Within r2SCAN+rVV10, InBiS2 (R-3m) is found to have a mean Bader charge (Bi) of 1.26 e, a mean Bader charge (In) of 0.74 e and a mean Bader charge (S) of -1.00 e.
VGeSb (P4/nmm) was studied in r²SCAN, where its mean Bader charge (V) equals 0.91 e, its mean Bader charge (Ge) equals -0.43 e and its mean Bader charge (Sb) equals -0.49 e.
Ca3Ni2Cu2Sb4 (P-3m1) was studied in r²SCAN, where its mean Bader charge (Ca) equals 1.42 e, its mean Bader charge (Ni) equals -0.21 e, its mean Bader charge (Cu) equals -0.34 e and its mean Bader charge (Sb) equals -0.80 e.
Within r2SCAN+U, FeLi2O3 (C2/m) is found to have a mean Bader charge (Li) of 0.90 e, a mean Bader charge (Fe) of 1.93 e and a mean Bader charge (O) of -1.24 e.